DFT results

According to r2SCAN meta-GGA, an In atom (neighbours O at 2.12, 2.15, 2.17, 2.20 and 2.23 Å; nearest metal Zn at 3.17 Å; 4.34 Å from the defect) at interstitial H (charge 0; as H on metal; nearest metals Zn at 1.7 Å, Ga at 2.0 Å, Zn at 3.3 Å, Zn at 3.7 Å and In at 3.7 Å) in amorphous InGaZnO4 of low density (4.75 g/cm³) (remark: a learned potential made the glass; the structure isn't a minimum in HSE06; this form is never the stable one in HSE06) has a Ns↑ − Ns↓ in the atom's PAW sphere of -0.002 electrons, an atomic p spin population (PAW sphere) of -0.001 electrons and a nd↑ − nd↓ in the atom's PAW sphere of 0.000 electrons.
At the PBEsol ΔSCF on r2SCAN+rVV10 geometries level, a C atom (in C5H5Mg; bonded to H, 2 C and Mg; one of 5 alike) of reacted MgCp2 (split into C5H5Mg (on Cu) and C5H5 (on Cu)) on pristine Cu(111) (adsorption density 1.14 nm⁻²) (remark: not checked against measurements; other products may be lower; a charge-transfer final state, so the main line may lie higher) shows a core-level C 1s binding-energy shift (relative to C bonded to H, 2 C and Mg in gaseous MgCp2, after adding the adsorbate-free surface's work function) of -0.59 eV.
At the transition-state theory on r2SCAN+rVV10 level, the reaction O-Hf(C5H5)(NMe2)2* + H2S → O-Hf(C5H5)(NMe2)(SH)* + HNMe2 (co-reactant's ligand exchange; following O-H* + HfCp(NMe2)3 → O-Hf(C5H5)(NMe2)2* + HNMe2; the grafted Hf is bonded to one O of the surface) on silanol-terminated SiO2(101) in the α-cristobalite structure, αOH = 4.9 OH/nm² (single silanols only) (1.63 nm² supercell) (remark: this method missed its lab check on barriers; a lower path may exist) shows a log₁₀ of the first-order rate constant for reaction from the adsorbed state, in s⁻¹, at 300 °C of 7.6 and a log₁₀ of the first-order rate constant for reaction from the adsorbed state, in s⁻¹, at 400 °C of 8.4.
At the RPBE level, bcc Mo symmetric tilt Σ9 (114)/[1-10] GB with Re solute (one impurity atom per 0.84 nm²) (remark: the same calculation in r2SCAN missed its lab check) shows a minimum segregation energy over all sites, relative to a substitutional site in bulk Mo (negative if bound) of -0.53 eV.
At the transition-state theory on ωB97M-V//r2SCAN+rVV10 level, the reaction C4H10O3P* + H2 → BuPO3H2 + H* at a full inhibitor layer of butylphosphonic acid (bound by BuPO3H2 + OH* → PC4H10O3* + H2O; 3.4 per nm²) on non-crystalline TiO2 with 4.1 surface OH groups per square nanometer (A = 1.46 nm², P = 10 Pa) (remark: r2SCAN+rVV10 missed its lab check on layers' densities and losses; one patch of a glass that a learned potential made) shows an Arrhenius activation energy for product desorption into the gas phase at 250 °C of 1.34 eV and a common logarithm of k_des in s⁻¹ for the volatile product at 250 °C of 7.8.
According to B2GP-PLYP-D3(BJ)//ωB97X-D3(BJ), gaseous Ir(NH2)⁻ (doublet, anion of: amidoiridium) (remark: spin-contaminated) has an electronic energy of the quartet relative to the doublet of 0.22 eV.
According to r2SCAN ΔSCF on r2SCAN+rVV10 geometries, a surface Ru atom (bonded to 9 Ru, and to 2 C of the adsorbate; 0.1 Å above the adsorbate-free surface's top heavy atom) beside the adsorbed product of the step Cu(acac)2 → Cu(acac)* + acac* on bare Ru(0001) (coverage 0.99 per nm²) (remark: its lab check passed, but had no case like this; the product may have lower forms) has a Ru 3d5/2 binding energy (referenced to the Fermi level, calibrated to one measured line) of 279.70 eV, a ΔBE(Ru 3d5/2) vs. the substrate peak of -0.29 eV, a Ru 3d5/2 initial-state shift vs. the substrate line of -0.30 eV and a Ru 3d5/2 final-state shift vs. the substrate line of 0.01 eV.
At the B2GP-PLYP-D3(BJ)//ωB97X-D3(BJ) level, the gas-phase dissociation AlMe2(hfac) → AlMe(hfac) + CH3 (hfac: hexafluoroacetylacetonato) (remark: not checked against measurements) shows an energy required to break the bond at T = 0 K of 2.60 eV.
At the ωB97M-V//ωB97X-D3(BJ) level, gas-phase negative ion formation via e⁻ + C2H5Br → C2H5 + Br⁻ (parent molecule: bromoethane) (remark: not checked against measurements) shows a 0 K thermochemical threshold energy of -0.32 eV.
At the rev-vdW-DF2//r2SCAN+rVV10 level, the etch step (*Si)2(*SiF)SiF + HCl(g) → (*Si)2SiClF + *SiHF (HCl breaking the Si-Si dimer bond) on Si(100)-(2×1), with one F on each dimer atom (1.18 nm² cell) (remark: not checked against measurements) shows an adsorption energy ΔE_ads of the unreacted species (more negative = more strongly bound) of -0.19 eV and a ΔE_rxn from isolated reactants to product of -1.07 eV.
According to RPBE//rev-vdW-DF2, an adlayer of SiF on Si-terminated C54-TiSi2(111) (1.36 nm² cell) (remark: not checked against measurements; the surface itself rearranges; at best metastable in rev-vdW-DF2; lies above a mixture of thinner and denser layers in rev-vdW-DF2) has an average formation energy per adsorbate at a coverage of 12.5 nm⁻², relative to gas-phase HF, SiH4 and H2 of -0.59 eV.
According to r2SCAN+rVV10, the ligand transfer F* + Hacac → acac* + HF, which hands acac to the added Zr atom (originally bonded to 6 F) on β-ZrF4(100) with one ZrF4 adunit (1.54 nm² supercell) (remark: not checked against measurements) has an adsorption energy E_ads prior to reaction, with negative values for exothermic adsorption of -1.68 eV and a reaction energy from the separated reactants to the separated products, in the surface's lowest form found of -0.85 eV.
At the HSE06 hybrid DFT level, an oxygen–oxygen defect pair (O_i–O_i) in sapphire (Al2O3) (charge -1, spin 1/2, about C1 symmetry, nucleus: O with 3 Al at 1.82 to 1.92 Å and 1 O at 1.90 Å, part of the defect, 1.9 Å from the atom with the most spin) (remark: this charge is never the stable one) shows a principal component of A(¹⁷O) with the smallest absolute value of 21.7 MHz, a ¹⁷O A-tensor eigenvalue of intermediate magnitude of 22.3 MHz, a ¹⁷O HFC principal value Aii (greatest in magnitude) of -213 MHz and a core-polarization contribution to the ¹⁷O isotropic hyperfine coupling constant of 66.1 MHz.
According to PBEsol on HSE06 geometries, copper replacing hafnium in monoclinic HfO2 (charge -1, spin 1, about C1 symmetry, nucleus: O with 1 Cu at 1.95 Å and 2 Hf at 2.05 to 2.06 Å, 1.95 Å from the atom with the most spin) (remark: the ground state is unsure) has a ¹⁷O A_iso of -22.9 MHz, an anisotropic ¹⁷O hyperfine coupling constant b (A∥ = a + 2b) of -21.0 MHz, a ¹⁷O quadrupole coupling constant of -4.95 MHz and a N↑ − N↓ in the atom's Voronoi cell of 0.263 electrons.
According to rev-vdW-DF2, WCl6 adsorbate on a distorted, bare cubic TaN(100) slab (molecular adsorption, coverage 0.65 nm⁻²) (remark: the thin slab distorts; the surface is metastable, as it has a lower form; at best metastable, as a reacted form is lower in r2SCAN+rVV10) has a d_min(Cl_ads-Ta_surf) of 2.49 Å.
At the DD-PBE0 on HSE06 geometries level, the oxygen self-interstitial in cubic In2O3 (charge -1, spin 1/2, about C1 symmetry, nucleus: In with 6 O at 2.14 to 2.23 Å, 3.64 Å from the atom with the most spin) (remark: this charge is never the stable one) shows a NQCC of ¹¹⁵In of 149 MHz and a N↑ − N↓ in the atom's Voronoi cell of -0.001 electrons.
According to r2SCAN meta-GGA, Pt3Tl2 [P63/mmc, no. 194] (r2SCAN lattice parameters and atomic positions) has a Fermi velocity averaged over the Fermi surface of 5.71 ×10⁵ m/s.
According to r2SCAN on HSE06 geometries, a copper–vacancy defect pair (Cu_Zn–v_Zn) in B4 ZnO (charge -2, spin 1/2, about Cs symmetry, nucleus: Zn with 4 O at 1.94 to 1.97 Å, 3.29 Å from the atom with the most spin) has a ⁶⁷Zn quadrupolar coupling constant CQ of -1.53 MHz and a N↑ − N↓ in the atom's Voronoi cell of 0.000 electrons.
According to r2SCAN with spin–orbit coupling, Nb4B3C2 [Cmcm, no. 63] (r2SCAN-relaxed structure, c < a < b) has a ballistic-limit conductance per cross-sectional area, current crossing the (111) plane of 0.409 ×10¹⁵ S/m².
At the optB88-vdW//rev-vdW-DF2 level, the formation of Al(N(CH3)2)3* and I* from Al(N(CH3)2)3I* on the Al3Ta(110) slab terminated by Al atoms (remark: this method puts whole depositions too far uphill) shows a ΔrE for separately adsorbed species of -0.53 eV.
At the r2SCAN-D4//ωB97X-D3(BJ) level, gaseous Ta(NH2)4 (name: tetraamidotantalum) (remark: not checked against measurements; the ion is at best metastable) shows an adiabatic electron affinity (EA_a) of -0.31 eV and a first VDE of the corresponding monoanion of 0.37 eV.
According to transition-state theory on optB88-vdW//r2SCAN+rVV10 (no better than guessing on published processes), the initial uptake of isopropoxodimethylaluminium after the inhibitor acetic acid (100 Pa; a full layer wherever it stays) on pristine Cu(111) compared to a-SiO2 with a surface OH density of 4.1 per nm² (precursor pressure of 10 Pa) (remark: r2SCAN+rVV10 missed its lab check on sticking probabilities; first steps on ideal surfaces, not a film's selectivity; one patch of a glass that a learned potential made; the limits are for a further step that takes 1 s or no time; the reference surface relaxed to a lower form; the slab has a lower form; this approach missed its lab check on selectivity; uptake on Cu(111) is rough; uptake on SiO2 may be too low) has a minimum log10 ratio of the uptake rate on Cu(111) to that on SiO2 at 150 °C of -6.1 and an upper limit of log10(R_Cu(111)/R_SiO2) for uptake at 150 °C of -4.9.
According to RPBE//rev-vdW-DF2, fluorine transfer from adsorbed Al(N(CH3)2)F to the Al-terminated RuAl(100) surface leaving adsorbed Al(N(CH3)2) has a forward activation barrier from the adsorbed reactant of 0.70 eV.
At the RPBE+D4 level, S substituting for Al at the coincidence interface of Al-terminated θ-CuAl2(001) with two sheets of graphene (interfacial area of 1.08 nm² per solute, 3:20 surface-cell matching, rotated 15°, strains of 3.5% and -0.4% applied to the graphene) (remark: the same calculation in r2SCAN missed its lab check; an idealized interface, with no sites tried inside the graphene) shows a Rice-Wang embrittlement energy per solute atom, signed negative for embrittlers and positive for cohesion enhancers, solute ending up on the CuAl2 fracture surface of -0.27 eV.
At the HISS level, O interstitial near the amorphous SiO2/amorphous InGaZnO4 interface (0.4 Å into the amorphous InGaZnO4 from interface 2, bonded to 1 O + 1 Si at charge +1, bonded to 1 Si + 1 Zn at charge -2) (remark: one site in one model; shallow levels aren't counted; the defect moves or rebonds away from this site) shows a most stable defect charge state with the Fermi energy at the amorphous InGaZnO4 valence-band edge of 1 e and a stable charge state at the CBM of amorphous InGaZnO4 of -2 e.
At the r2SCAN meta-GGA level, a Zn atom (with a share of the trapped electrons; neighbours O at 1.95, 1.98 and 2.37 Å; nearest metal Zn at 2.41 Å; 2.38 Å from the defect) at interstitial H (charge -1; as a hydroxyl; nearest metals Zn at 2.4 Å, Zn at 2.4 Å, Zn at 2.6 Å, Zn at 2.6 Å and Zn at 2.7 Å) in amorphous ternary oxide containing gallium and zinc in a mole ratio of 1 to 5 (remark: not checked against measurements; a learned potential made the glass; metals trap two of the electrons, and in HSE06 such forms are almost never as stable as charge +1; includes a lasting rearrangement of the glass; without the cell's charged background, about 0.2 eV higher per unit of positive charge; with the core hole its sign may differ) shows an initial-state Zn 1s core-level binding energy shift relative to the Zn average in the defect-free film of 0.58 eV and a Zn 1s binding energy shift without final-state effects, relative to the same atom in the absence of the defect of 1.07 eV.
At the r2SCAN meta-GGA level, an In atom (bonded to 5 O; 3.92 Å from the defect) at interstitial H (charge -1; as H on metal; nearest metals Zn at 1.6 Å, Zn at 1.8 Å, In at 2.6 Å, In at 2.8 Å and Zn at 3.2 Å) in amorphous In-Zn oxide (In:Zn = 1:1) (remark: such values missed their lab check, which had only other elements; a learned potential made the glass; usually not the lowest form at this charge; includes a lasting rearrangement of the glass) shows a ¹¹⁵In quadrupole coupling C_Q (eQV_zz/h) of -219 MHz and an asymmetry parameter of the nuclear quadrupole interaction of 0.28.
At the rev-vdW-DF2 on r2SCAN+rVV10 geometries level, one Ne atom in organosilicate glass (SiCOH) with CH3/Si = 1/3 (Si30C10O55H30 model) (remark: not checked against measurements; the glass is a bond-switching model) shows an E(host + gas) − E(host) − E(free gas) at the most stable site (median of 5 cells) of -0.09 eV.
According to PBE0-D4//rev-vdW-DF2, solid Al(C4H10O)Cl3 (C4H10O has SMILES CCOCC) (molecular crystal, space group P21/c, 4 formula units per primitive cell) (remark: the same calculation in rev-vdW-DF2 missed its lab check on differences between like compounds) has a magnitude of the static lattice energy (vibrations neglected) of 91.1 kJ/mol, an enthalpy change on sublimation at 298 K of 86.9 kJ/mol and a DFT-D4 dispersion term in the electronic sublimation energy of 70.0 kJ/mol.
According to r2SCAN-D4//ωB97X-D3(BJ), gaseous FeOF2 (name: difluorooxoiron) (remark: the triplet is spin-contaminated, so the true gap may differ much) has a triplet energy relative to the quintet (without ZPE) of 0.19 eV.
According to r2SCAN+rVV10//rev-vdW-DF2, the ZnF(a) → Zn(a) + F(a) dissociation step on the W(110) facet (remark: this method puts whole depositions too far uphill) has a ΔrE for separately adsorbed species of -0.28 eV.
According to r2SCAN+rVV10, anion-substituted wurtzite Al0.67Sc0.33N with 2.08 C and 2.08 O atoms per 100 anion sites (zero pressure, one Al32Sc16CN46O SQS) has a volumetric mass density of 3.388 g/cc, an effective polar phonon frequency (⊥ c) of 612 cm^-1 and an effective polar phonon frequency parallel to c of 482 cm^-1.